With DFT (r2SCAN), we obtain for an O atom (bonded to 1 In, 1 Ga and 1 Zn; 1.74 Å from the defect) at interstitial H (charge -1; as a hydroxyl; nearest metals Ga at 2.4 Å, Zn at 2.5 Å, Zn at 2.6 Å, In at 2.7 Å and In at 2.8 Å) in amorphous InGaZnO4 cooled from the melt at 3 K/ps (remark: not checked against measurements; a learned potential made the glass; metals trap two of the electrons, and in HSE06 such forms are almost never as stable as charge +1; includes a lasting rearrangement of the glass; without the cell's charged background, about 0.2 eV higher per unit of positive charge; with the core hole its sign may differ) an initial-state O 1s binding-energy shift (relative to its element's mean in the defect-free film) of -0.13 eV and an initial-state O 1s binding-energy shift (relative to the same atom without the defect) of 0.23 eV.